Simulation summary

We ran RPBE on diffusion of the interstitial N in bulk NiSi2 (remark: the same calculation in r2SCAN missed its lab check) and found that its migration energy barrier is 0.33 eV.
When lanthanum-doped HfO2 in the polar Pca2_1 phase, La on 6.25% of cation sites with compensating V_O on 1.56% of O sites (biaxially strained (0%) (001) film, single Hf30La2O63 SQS, coherent polarization reversal by exchange of the polar and nonpolar spacer layers) is calculated with r2SCAN+rVV10 (remark: not checked against measurements), the energy barrier for polarization reversal is 53.2 meV per formula unit, the ΔE(reversed − initial), same dopant site occupancy is 31.8 meV per formula unit and the half the switched polarization along c is 47.5 μC cm⁻².
We ran HSE06 on r2SCAN geometries on a Zn atom (bonded to 4 O at 1.94 to 2.14 Å) (the lower in coupling of 2 such) in amorphous In-Ga-Zn-O (In:Ga:Zn = 1:1:2) (defect-free, melt-quenched sample 7) (remark: such values missed their lab check; a learned potential made the glass) and found that its ⁶⁷Zn quadrupole coupling C_Q (eQV_zz/h) is -23.2 MHz.
When a substitutional Pd impurity at the Ga site in wurtzite gallium mononitride (P6_3mc) (q = +1, S = 1, approx. C3v) is calculated with PBEsol on HSE06 geometries, the total spin population on the Ga atoms is 0.08 electrons, the total spin population on the N atoms is 1.15 electrons and the total spin population on the Pd atoms is 0.76 electrons.
We ran harmonic transition-state theory on optB88-vdW//rev-vdW-DF2 on CCHCHC(a) → CHCHC(a) + C(a), Ni2Al3(10-11), Al termination (remark: the same calculation in rev-vdW-DF2 missed its lab check on barriers) and found that its log10 of the rate constant of the forward reaction in s⁻¹ at 200 °C is -1.1, its log10 of the rate constant of the forward reaction in s⁻¹ at 300 °C is 1.4, its log10 of the rate constant of the forward reaction in s⁻¹ at 400 °C is 3.1 and its log₁₀(k_−1/s⁻¹), reverse step, per site with θ = 1 for each reacting adsorbate, T = 300 °C is -3.7.
When the first TS of the aqueous GaCl2(H2O)-OGa(OH)2(H2O) + HF reaction (Ga-O bond breaking, cluster model of Ga2O3) (3 further explicit waters, etchant at 1 mol/L, a path on which the metal first binds the new group; at this point: Ga-F forms) is calculated with B3LYP-D4/C-PCM, the length of the Ga–O bond to the leaving group is 1.899 angstrom, the abs(ν_imag) is 105 cm⁻¹, the gallium–fluorine separation along the forming bond is 2.561 angstrom and the attack angle relative to the bond to the leaving group is 77 deg.
When a substitutional Mo impurity at the B site in cubic boron monoarsenide (F-43m) (neutral charge state, 1 unpaired electron, defect concentration 1 × 10²⁰ cm⁻³) is calculated with r2SCAN + T-matrix and Boltzmann transport (remark: this method missed its lab check; leaves out scattering by the defect's spin or reorientation; rough, as its electronic state depends on the k-points), the lattice thermal conductivity at 300 K with defect scattering from the mass difference only is 171 W/m·K and the lattice thermal conductivity at 300 K with defect scattering from force-constant changes only is 142 W/m·K.
We ran PBE0-D3(BJ) on r2SCAN+rVV10 geometries on the reaction Ta-N + H2 → Ta-H + H-N of one molecule with one Ta-N bond in a-Ta3N5 (scission of a representative 2.18 Å bond, with 6 N around the attacked tantalum and 3 Ta around the leaving nitrogen, whose other bonds lie 92° and 95° from it) (remark: barely checked against measurements; a learned potential made the glass; probably about 0.2 eV too low, to judge by coupled cluster on molecules; the search is unsure in glasses with a metal; includes the molecule's move from another atom, where it may react more easily; the attacked bond doesn't fully break) and found that its activation energy relative to the molecule's lowest-energy state next to the bond is 0.66 eV.
When a defect pair of a substitutional Mg impurity at the Al site and a substitutional Si impurity at the Al site in w-aluminium nitride (charge +1, spin 1/2, about C1 symmetry, nucleus: Al with 4 N at 1.89 to 1.90 Å, 2.87 Å from the atom with the most spin) is calculated with PBEsol on HSE06 geometries (remark: rough, as it's sensitive to the k-mesh; the isotropic part lacks core polarization), the isotropic hyperfine parameter a for ²⁷Al is 4.09 MHz and the ²⁷Al dipolar hyperfine coupling b (A_∥ = a_iso + 2b) is 0.32 MHz.
When the band of the antisymmetric Mo-O stretch of O bonded to Mo (mixed with the bend of OH bonded to Si; one mode per cell) at the reacting site after the step O-H* + MoO2Cl2 → O-MoO2Cl* + HCl on OH/Si(111) at 1 ML coverage (one OH atop each surface Si) (in-plane cell area of 1.2 nm²) is calculated with rev-vdW-DF2 (remark: an idealized termination; the product may have lower forms), the bond length averaged over the stretching bonds is 1.717 angstrom.
We ran rev-vdW-DF2 on CN adsorbates on θ-CuAl2(101) with Al/Cu termination (in-plane cell area 1.41 nm²) (remark: not checked against measurements; the surface itself rearranges) and found that its mean formation energy per adsorbate at 4.3 per nm², referenced to CH4(g), NH3(g) and H2(g) is 2.32 eV.
We ran r2SCAN-D4//ωB97X-D3(BJ) on the product complex of the gas-phase protolysis Rh(MeCp)(chd) + HBr → Rh(chd)Br + MeCpH (singlet; MeCpH: 1-methylcyclopentadiene, chd: 1,3-cyclohexadiene) (remark: not checked against measurements) and found that its 298 K enthalpy referenced to the isolated reactants is -46.6 kJ mol⁻¹.
We ran LC-ωPBE-D3(BJ)/SMD//B3LYP-D4 on the aqueous oxidation of the Si-H bond of Si(SiH3)2(OH)-H (a cluster model of silicon) by H2O2 with HCl (3 extra explicit H2O, preassociated etchant at 1 mol/L, multistep oxidation) (remark: this method missed its lab check) and found that its relative Gibbs energy of the pre-reactive complex (25 °C, separated reactants as zero) is 19.5 kJ mol⁻¹, its Gibbs free energy of the first transition state (Si-O bond formation and H transfer) relative to the separated reactants at 25 °C is 40.5 kJ mol⁻¹, its ΔG for forming the first intermediate, an adduct, from the separate reactants at 25 °C is 41.4 kJ mol⁻¹, its Gibbs free energy of the second transition state (H transfer) relative to the separated reactants at 25 °C is 46.1 kJ mol⁻¹, its Gibbs free energy change from the separated reactants to the second intermediate, an adduct, at 25 °C is 40.7 kJ mol⁻¹ and its Gibbs energy of the third transition state relative to the separated reactants (H-O forms, Si-H breaks, O-O breaks and 3 H transfers, 25 °C) is 118.7 kJ/mol.
When C_i near SiO2 on polar-face 4H-SiC (model 3) (5.0 Å deep in a-SiO2 on C-face 4H-SiC (000-1), interface 2, bonded to 1 O and 1 Si in charge state +2, to 1 O and 2 Si in charge state -2) is calculated with HSE06 (remark: one site in one model; the defect moves or rebonds away from this site), the total spin magnetisation in charge state -2 is 0.00 Bohr magnetons, the shortest bond length of the C atom, to O, charge state -2 is 1.480 angstrom and the q_IAO(C), charge state -2 is -0.84 e.
When an N atom (in a molecule with no bond to the surface; bonded to 2 C and Si) of intact adsorbed SiMe3(NEt2) on 1 ML H(fcc)/Ru(0001) (surface coverage 0.99 nm⁻²) is calculated with r2SCAN+rVV10 (remark: at best metastable, as a reacted form is lower), the d_min(N–C) is 1.44 angstrom, the maximum N–C bond length is 1.46 angstrom, the interatomic distance between bonded N and Si atoms is 1.74 angstrom and the height above the topmost non-hydrogen atom of the adsorbate-free surface is 4.6 angstrom.
When Ti_6 on clean rutile TiO2(110) (lowest-energy geometry found, no chemical reaction with the support) is calculated with HSE06+D3(BJ)//r2SCAN+rVV10 (remark: the same calculation in r2SCAN+rVV10 missed its lab check; a larger cell may hold a lower, longer shape; rests on an intact structure that is metastable against reacting with the surface; the program warned about an electronic state; depends on the slab's thickness), the per-atom atomization energy of the supported cluster, to free atoms and the bare surface is 4.38 eV and the energy to split into supported clusters of 4 and 2 atoms is -1.33 eV.